compound & symmetry & case & method & Seebeck coefficient at 300 K (doping 1e+18 per cm³) [μV/K] & Seebeck coefficient at 300 K (doping 1e+19 per cm³) [μV/K] & Seebeck coefficient at 300 K (doping 1e+20 per cm³) [μV/K] & Seebeck coefficient at 300 K (doping 1e+21 per cm³) [μV/K] \\
\hline
orthorhombic BaLaAuTe2Se & Cmcm, no. 63 & electrons as charge carriers & HSE06 + spin-orbit coupling & -419 & -238 & -97 & -28 \\
Mg2Sn2AsP3 & C2 & holes & HSE06 + spin-orbit coupling & 468 & 284 & 146 & 60 \\
orthorhombic Sr3SeS2 & Immm, no. 71 & electrons as charge carriers & r2SCAN + spin-orbit coupling & -495 & -300 & -124 & -30 \\
Y2OS2 & P21/c & electrons & r2SCAN + spin-orbit coupling & -690 & -492 & -297 & -123 \\